When a (013) slab of AlCuTa [Amm2, no. 38] is calculated with DFT (r2SCAN), the surface energy γ is 2.37 J/m^2. We ran DFT (r2SCAN) on a (101) slab of Al8Mn4Tb [I4/mmm, no. 139] and found that its surface energy γ is 1.64 J/m^2. We ran DFT (r2SCAN) on a (112) slab of Ga5CoSc [P4/mmm, no. 123] (spin-restricted) and found that its surface energy γ is 1.24 J/m^2. When a (112) slab of YAP (AlYO3) is calculated with DFT (r2SCAN), the surface energy γ is 1.66 J/m^2. When a (114) slab of MoMnN2 [Pbcm, no. 57] is calculated with DFT (r2SCAN), the surface energy γ is 2.27 J/m^2. We ran DFT (r2SCAN) on a (001) slab of ReLi5O5 [C2/m, no. 12] and found that its surface energy γ is 0.74 J/m^2. When a (10-17) slab of CaCdC2O6 [R-3, no. 148] is calculated with DFT (r2SCAN), the surface energy γ is 0.60 J/m^2. We ran DFT (r2SCAN) on a (01-1) slab of Nb2LiO5 [P1, no. 1] (remark: may be polar) and found that its surface energy γ is 0.96 J/m^2. We ran r²SCAN+rVV10 on a (20-21) slab of Tb [P6_3/mmc, no. 194] and found that its surface energy γ is 1.25 J/m^2. When a (001) slab of RhLaCa2 [Pnma, no. 62] is calculated with DFT (r2SCAN), the surface energy γ is 0.65 J/m^2. When a (021) slab of CdCu2GeTe3S [Cm, no. 8] is calculated with r²SCAN+rVV10 (remark: may be polar), the surface energy γ is 0.52 J/m^2. We ran r²SCAN+rVV10 on a (11-1) slab of PdK2F4 [C2/m, no. 12] and found that its surface energy γ is 0.31 J/m^2. When a (10-13) slab of CrHoTeO6 [P-31c, no. 163] is calculated with r²SCAN+U+rVV10 (remark: may be polar), the surface energy γ is 1.59 J/m^2. When a (010) slab of ordered Hf0.25Ti0.75C [Cmmm, no. 65] is calculated with DFT (r2SCAN), the surface energy γ is 1.78 J/m^2. We ran r²SCAN+U on a (112) slab of MnMg6CaO8 [P4/mmm, no. 123] and found that its surface energy γ is 2.35 J/m^2. We ran DFT (r2SCAN) on a (100) slab of Cd6GeO8 [Fm-3m, no. 225] and found that its surface energy γ is 0.72 J/m^2. When a (010) slab of ordered Mg0.5Zn0.5Se [Pmn2_1, no. 31] is calculated with DFT (r2SCAN), the surface energy γ is 0.42 J/m^2. We ran DFT (r2SCAN) on a (100) slab of spinel Sc2ZnS4 and found that its surface energy γ is 0.60 J/m^2. When a (331) slab of Ni7Co [Fm-3m, no. 225] is calculated with DFT (r2SCAN), the surface energy γ is 2.47 J/m^2. We ran r²SCAN+rVV10 on a (112) slab of Cu2TeSe2 [C2/m, no. 12] (remark: perhaps lowered by a distortion) and found that its surface energy γ is 0.12 J/m^2. We ran DFT (r2SCAN) on the (01-2) surface of La7Nb3W4O30 [P-1] and found that its surface energy γ is 0.60 J/m^2. When a (01-12) slab of Mg3SeS2 [P-3m1, no. 164] is calculated with DFT (r2SCAN), the surface energy γ is 0.45 J/m^2. When the (104) surface of SrAg2Sn2 [I4/mmm] is calculated with r²SCAN+rVV10, the surface energy γ is 0.87 J/m^2. When a (101) slab of VCdAgO4 [Pnma, no. 62] is calculated with r²SCAN+rVV10, the surface energy γ is 0.90 J/m^2. When a (210) slab of GaSrP [Pnma, no. 62] is calculated with DFT (r2SCAN), the surface energy γ is 0.69 J/m^2. We ran DFT (PBEsol) on the (010) surface of MoO3 [Pbcn] and found that its surface energy γ is 0.26 J/m^2. We ran DFT (r2SCAN) on a (10-11) slab of Al6Zn3La2 [P-62m, no. 189] and found that its surface energy γ is 1.30 J/m^2. When the (130) surface of SrSn4 [Cmcm] is calculated with DFT (r2SCAN), the surface energy γ is 0.47 J/m^2. When a (110) slab of Re2TaHf [Fm-3m, no. 225] is calculated with DFT (r2SCAN), the surface energy γ is 3.10 J/m^2. We ran DFT (r2SCAN) on a (221) slab of PtNi4La [Cmmm, no. 65] and found that its surface energy γ is 1.83 J/m^2. We ran DFT (r2SCAN) on a (20-21) slab of Fe6Ge2Si [P-62m, no. 189] and found that its surface energy γ is 1.66 J/m^2. We ran r²SCAN+rVV10 on a (0001) slab of InSiSe3 [R-3, no. 148] and found that its surface energy γ is 0.14 J/m^2.